{"formula": "IrRhNiAg", "sg": "Cmm2", "xc": "HSE06", "remark": "doubtful: it includes the strain energy of another functional's geometry", "formation energy [eV/atom]": 0.19}
{"formula": "Ga5NAs4", "sg": "Imm2", "xc": "PBEsol", "formation energy [eV/atom]": -0.25}
{"formula": "AuCaAs", "sg": "P-62m", "xc": "PBEsol", "formation energy [eV/atom]": -0.85}
{"formula": "Zr3MgN", "sg": "Pm-3m", "xc": "vdW-DF-cx", "formation energy [eV/atom]": -0.89}
{"formula": "ordered Sr0.5Ca0.5LaAgSe3", "sg": "Pm", "xc": "MACE-MPA-0 (machine-learned potential)", "formation energy [eV/atom]": -1.55}
{"formula": "Nb4VB6", "sg": "Cmmm", "xc": "PBEsol", "formation energy [eV/atom]": -0.81}
{"formula": "Zn7PbO8", "sg": "P3m1", "xc": "PBEsol", "formation energy [eV/atom]": -1.38}
{"formula": "Co5Cu4", "sg": "I4/mmm", "xc": "rSCAN", "remark": "doubtful: it includes the strain energy of another functional's geometry", "formation energy [eV/atom]": 0.10}
{"formula": "GaAuPdPt", "sg": "P4mm", "xc": "vdW-DF2", "formation energy [eV/atom]": -0.29}
{"formula": "PbCsI2Br", "sg": "Pmmm", "xc": "PBEsol", "formation energy [eV/atom]": -1.23}
{"formula": "SnCu2SbBi2", "sg": "Cm", "xc": "BEEF-vdW", "formation energy [eV/atom]": 0.10}
{"formula": "Rh2CoIn", "sg": "I4/mmm", "xc": "RPA@PBEsol", "remark": "doubtful: it includes the strain energy of another functional's geometry", "formation energy [eV/atom]": -0.14}
{"formula": "AgSr2LiP2", "sg": "Amm2", "xc": "r2SCAN", "formation energy [eV/atom]": -1.02}
{"formula": "MnHgCl6", "sg": "C2/m", "xc": "SCAN+rVV10", "formation energy [eV/atom]": -0.95}
{"formula": "IrLiGe2O6", "sg": "R3", "xc": "HSE06", "formation energy [eV/atom]": -1.41}
{"formula": "Hf3N4", "sg": "C2/m", "xc": "PET-MAD-S 1.6 (machine-learned potential)", "formation energy [eV/atom]": -1.93}
{"formula": "AgAuCl5", "sg": "C2/m", "xc": "SG4", "remark": "doubtful: it includes the strain energy of another functional's geometry", "formation energy [eV/atom]": -0.28}
{"formula": "BiCoRh2", "sg": "I4/mmm", "xc": "vdW-DF2", "remark": "doubtful: it includes the strain energy of another functional's geometry", "formation energy [eV/atom]": 0.36}
{"formula": "BiBaN3", "sg": "Pm-3m", "xc": "RPA@r2SCAN", "formation energy [eV/atom]": 0.84}
{"formula": "PdFe3", "sg": "P2/m", "xc": "RPA@PBEsol", "remark": "doubtful: it includes the strain energy of another functional's geometry", "formation energy [eV/atom]": -0.05}
{"formula": "AlTa5", "sg": "Cmmm", "xc": "SCAN", "remark": "doubtful: it includes the strain energy of another functional's geometry", "formation energy [eV/atom]": -0.08}
{"formula": "Ba2AsVN4", "sg": "P4mm", "xc": "SevenNet-l3i5 (machine-learned potential)", "formation energy [eV/atom]": -0.52}
{"formula": "Pb4SnS2Te3", "sg": "I4mm", "xc": "PET-OMat-S (machine-learned potential)", "formation energy [eV/atom]": -0.40}
{"formula": "IrMnMoGe", "sg": "F-43m", "xc": "rSCAN", "remark": "doubtful", "formation energy [eV/atom]": -0.27}
{"formula": "CdPbSn2Te4", "sg": "Cmmm", "xc": "LDA", "remark": "doubtful: it includes the strain energy of another functional's geometry", "formation energy [eV/atom]": -0.27}
{"formula": "Mg2BaP2", "sg": "I4/mmm", "xc": "PBEsol", "formation energy [eV/atom]": -0.92}
{"formula": "YPt2B2", "sg": "Fddd", "xc": "HSE06", "remark": "doubtful: it includes the strain energy of another functional's geometry", "formation energy [eV/atom]": -0.68}
{"formula": "SbAs7O12", "sg": "P1", "xc": "SevenNet-0+D3(BJ) (machine-learned potential)", "formation energy [eV/atom]": -1.23}
{"formula": "Zn6AuRuSr2", "sg": "C2/m", "xc": "PBEsol", "formation energy [eV/atom]": -0.16}
{"formula": "Ga2Ir2La", "sg": "I4/mmm", "xc": "r2SCAN", "formation energy [eV/atom]": -0.82}
{"formula": "Cd3NiTi8", "sg": "P4/mmm", "xc": "PET-OMat-S (machine-learned potential)", "formation energy [eV/atom]": -0.14}
{"formula": "Ag3Co", "sg": "Pm-3m", "xc": "HSE06", "formation energy [eV/atom]": 0.07}